{"formula": "Pd(100) surface kept at 370 K and dosed with copper at 0.001 ML/s", "xc": "PBE hop and exchange barriers with kinetic Monte Carlo", "fraction of atoms exchanged into the seed layer [%]": 3.10}
{"formula": "Pd(100) surface at 380 K under an incident Pd flux of 0.2 ML/s", "xc": "PBE hop and exchange barriers with kinetic Monte Carlo", "fraction of atoms exchanged into the seed layer [%]": 0.0}